| Crystal | System | Theory | Remark | Binding energy of the Ir 4f7/2 photoemission line (zero at the Fermi level, calibrated using one measured line) [eV] | Iridium 4f7/2 core-electron binding energy shift (ΔCEBE) from the same level in the substrate [eV] | Ir 4f7/2 CLS in the initial-state approximation, relative to the substrate peak [eV] | Ir 4f7/2 core-level shift from the substrate line (final-state part only) [eV] |
|---|---|---|---|---|---|---|---|
| p(2×2)-O/Ir(111) (0.25 ML, fcc hollow) | surface Ir atom (bonded to 9 Ir, and to C of the adsorbate; 1.2 Å below the adsorbate-free surface's top heavy atom) beside intact adsorbed hexafluoroacetylacetone (enol), coverage 0.98 per nm² | r2SCAN ΔSCF on r2SCAN+rVV10 geometries | its lab check passed, but had no case like this; a bond of the surface opens | 60.69 | -0.12 | -0.25 | 0.13 |